r²SCAN predicts that BaCr2As2 [I4/mmm] has a modulus of rigidity (G) of 30 GPa and a Young's modulus (Y) of 77 GPa.